According to PBEsol, InTi4NbO4Te2 [P4/mmm] has a shear modulus of 31 GPa and a Young's modulus of 83 GPa.
According to r2SCAN, ScHf2N [C2221] has a shear modulus of 78 GPa and a Young's modulus of 194 GPa.
At the r2SCAN level, ZnIn2TiO6 [Pmmn] shows a shear modulus of 69 GPa and a Young's modulus of 183 GPa.
At the r2SCAN+D4 level, BiAl5Si2Te4 [C2/m] shows a shear modulus of 17 GPa and a Young's modulus of 43 GPa.
At the r2SCAN level, Li2HfSe3 [C2/m] shows a shear modulus of 29 GPa and a Young's modulus of 71 GPa.
At the r2SCAN+rVV10 level, Ca3Pr4C2Br10 [P-1] shows a shear modulus of 13 GPa and a Young's modulus of 32 GPa.
According to r2SCAN, PdPtGa2Al [P3m1] has a shear modulus of 55 GPa and a Young's modulus of 148 GPa.
At the r2SCAN+rVV10 level, CrW2Mo2O15 [P-1] shows a shear modulus of 34 GPa and a Young's modulus of 80 GPa.
According to PBEsol, RbTi3N4 [R-3m] has a shear modulus of 115 GPa and a Young's modulus of 285 GPa.
According to r2SCAN, CaBAsO5 [P31] has a shear modulus of 57 GPa and a Young's modulus of 144 GPa.
At the r2SCAN level, ZrSi [Cmcm] shows a shear modulus of 56 GPa and a Young's modulus of 147 GPa.
At the r2SCAN level, Gd8Bi2O15 [P-3m1] shows a shear modulus of 41 GPa and a Young's modulus of 113 GPa.
According to r2SCAN+rVV10, ordered Mg0.5Hg0.5Te [F-43m] has a shear modulus of 13 GPa and a Young's modulus of 35 GPa.
According to r2SCAN+rVV10, CsZnIn2As3 [P42/mmc] has a shear modulus of 18 GPa and a Young's modulus of 48 GPa.
According to r2SCAN, ScMn5Ga7 [Imm2] has a shear modulus of 48 GPa and a Young's modulus of 119 GPa.
At the r2SCAN+rVV10 level, BeNiF6 [P21/c] shows a shear modulus of 31 GPa and a Young's modulus of 71 GPa.